First-principles data

Task: estimate the r2SCAN+rVV10 result for AlIn4P4As in R3m.
Answer: direction-averaged hole mass mh (harmonic mean) 0.202 m_e

Task: estimate the DFT (LDA) result for Cs3Cl2Br in P-6m2 (uniaxial strain ε = -0.8% along [0001]) (remark: doubtful).
Answer: direction-averaged hole mass mh (harmonic mean) 3.615 m_e

Q: What does r2SCAN+D3(BJ)-ATM+SOC give for C6H6In2F2O4 in P-1 (at 1 GPa) (remark: doubtful)?
A: The direction-averaged hole mass mh (harmonic mean) is 3.166 m_e.

Q: What does mBEEF give for lithium cadmium gallium sulfide (LiCd2GaS4) in I-4 (+4.5% (001) biaxial strain, out-of-plane dimension fixed)?
A: The direction-averaged hole mass mh (harmonic mean) is 0.691 m_e.

Q: What does DFT-r2SCAN give for titanium ruthenium nickel phosphide (Ti2RuNiP2) in I-42d?
A: The direction-averaged hole mass mh (harmonic mean) is 0.631 m_e.

Task: estimate the vdW-DF-cx result for sodium cadmium manganese chloride (Na2CdMnCl6) in R3 (remark: doubtful).
Answer: direction-averaged hole mass mh (harmonic mean) 1.526 m_e

Task: estimate the LDA (VWN) result for LiZrCoSi in F-43m (remark: doubtful).
Answer: direction-averaged hole mass mh (harmonic mean) 1.254 m_e

Q: What does DFT-PBEsol give for In2Al3PAs4 in Imm2?
A: The direction-averaged hole mass mh (harmonic mean) is 0.171 m_e.

Q: What does DFT-PBEsol give for Mg3Be2Se2Te3 in R3m (lattice fixed to that of Be2Cd3Se2Te3)?
A: The direction-averaged hole mass mh (harmonic mean) is 0.449 m_e.

Q: What does DFT-r2SCAN give for gallium aluminum phosphide (Ga2Al5P7) in R3m (uniaxial strain ε = +2% along [11-20])?
A: The direction-averaged hole mass mh (harmonic mean) is 0.362 m_e, the ΔE vs. the undeformed cell is 3.431 meV atom⁻¹ and the axial stress under uniaxial loading (tensile positive) is 2.702 GPa.

Task: estimate the DFT-PBEsol result for CsRbPtH4 in I-4m2 (remark: doubtful).
Answer: direction-averaged hole mass mh (harmonic mean) 6.220 m_e

Q: What does DFT-r2SCAN give for GdNbO4 in C2/c (-2% uniaxial strain along [010])?
A: The direction-averaged hole mass mh (harmonic mean) is 1.677 m_e, the largest atomic spin magnetic moment is 6.934 Bohr magnetons, the ΔE vs. the undeformed cell is 3.023 meV atom⁻¹ and the axial stress under uniaxial loading (tensile positive) is -3.867 GPa.

Q: What does r2SCAN+D3(BJ) give for Cu4CdHgCl8 in Amm2?
A: The direction-averaged hole mass mh (harmonic mean) is 1.432 m_e.

Task: estimate the optB88-vdW result for SnGeO3 in P21/m.
Answer: direction-averaged hole mass mh (harmonic mean) 1.418 m_e

Task: estimate the DFT-PBEsol result for Al5P3As2 in C2.
Answer: direction-averaged hole mass mh (harmonic mean) 0.303 m_e, VRH shear modulus G 43.18 GPa, isotropic Young's modulus in the Voigt–Reuss–Hill (VRH) scheme 110.0 GPa, isotropic Poisson ratio (VRH) 0.273 and theoretical Vickers hardness (Hv, empirical model) 6.521 GPa

As measured, unstrained TiO2 (anatase, I41/amd) has a hole mass of 0.8 m_e (298 K).
Task: estimate the DFT-r2SCAN result for TiO2(B) (+2.25% shear deformation between [001] and [010]) (remark: doubtful).
Answer: direction-averaged hole mass mh (harmonic mean) 3.784 m_e